Calculated properties

Cs4PtPdF12 (space group R-3m) | PET-MAD-S 1.6 (machine-learned potential) (remark: without LO-TO splitting) | highest zone-center phonon 609 cm-1